DFT results

* Nb4Mo8IrRh3 (Cm), +3% equibiaxial strain in (001): r²SCAN+SOC density of states N(E) averaged over approximately EF ± 0.4 eV 1.040 states/eV per atom